stannite-type Cu2ZnSiTe4, temperature: 600, bands: hse06, carriers: electrons, doping: 19 / AMSET without the carriers' screening of phonons (r2SCAN's bands fitted to HSE06's, with spin-orbit coupling) / 1/τ_POP (electrons, pure crystal, 600 K): 25.9 per ps / AMSET-predicted Seebeck coefficient α at 600 K for 10¹⁹ cm⁻³ electron doping: -288 μV K⁻¹
CdZnAs4 in F222, no. 22, temperature: 600, bands: hse06, carriers: electrons, doping: 19 / AMSET without the carriers' screening of phonons (r2SCAN's bands fitted to HSE06's, with spin-orbit coupling) / 1/τ_POP (electrons, pure crystal, 600 K): 46.5 per ps / AMSET-predicted Seebeck coefficient α at 600 K for 10¹⁹ cm⁻³ electron doping: -269 μV K⁻¹